Calculated properties

HSE gives the (110) surface plane of WMn2Ga (P4/mmm, #123) (film 4.2 angstroms in thickness) a density of states within about 0.2 eV of the Fermi level of 0.348 states/eV per atom, a spin polarisation near the Fermi level of -27.26 % and a largest spin moment on one atom of 3.559 μB.
mTASK gives the (100) surface plane of CoNi2Cu (I4/mmm, #139) (film 5.2 angstroms in thickness) a density of states within about 0.2 eV of the Fermi level of 0.794 states/eV per atom, a spin polarisation near the Fermi level of -64.85 % and a largest spin moment on one atom of 2.224 μB.
HSE gives Ti6Al2C (Fm-3m, #225) a density of states within about 0.2 eV of the Fermi level of 0.775 states/eV per atom, a spin polarisation near the Fermi level of -54.95 % and a largest spin moment on one atom of 0.234 μB.
mBEEF predicts that the (100) surface of YCu2Ga2 (P4/nmm) (8.1 Å film) (remark: doubtful) has a density of states within about 0.2 eV of the Fermi level of 0.455 states/eV per atom.
HSE gives the (10-10) surface plane of CoNiAs (P-62m, #189) (film 10.4 angstroms in thickness) a density of states within about 0.2 eV of the Fermi level of 0.396 states/eV per atom.
r2SCAN-L predicts that YZrAs (P4/nmm, #129) has a density of states within about 0.2 eV of the Fermi level of 0.869 states/eV per atom.
rMS-RPBEl gives BaPt2GeBi (P2_1/m, #11) a density of states within about 0.2 eV of the Fermi level of 0.381 states/eV per atom.
rev-vdW-DF2 gives HfPdSi (P-62m, #189) a density of states within about 0.2 eV of the Fermi level of 0.380 states/eV per atom.
HSE predicts that the (110) surface plane of Y5RuIr4 (P4/mmm, #123) (film 9.6 angstroms in thickness) (remark: doubtful) has a density of states within about 0.2 eV of the Fermi level of 0.430 states/eV per atom.
HSE predicts that the (010) surface plane of Y3CoTe (P2_1/m, #11) (film 5.8 angstroms in thickness) has a density of states within about 0.2 eV of the Fermi level of 0.714 states/eV per atom.
GGA-PBEsol gives Hf6CoPd2 (Amm2, #38) a density of states within about 0.2 eV of the Fermi level of 0.984 states/eV per atom, a shear modulus (Hill average) of 32.51 GPa, a Young's modulus (Hill average) of 90.38 GPa, a Poisson's ratio (Hill average) of 0.390, a longitudinal speed of sound in a polycrystal of 3.671 km/s and a transverse speed of sound in a polycrystal of 1.559 km/s.
MS-PBEl predicts that a (311) film of YbAl3 (about 8 Å thick) has a density of states within about 0.2 eV of the Fermi level of 0.445 states/eV per atom.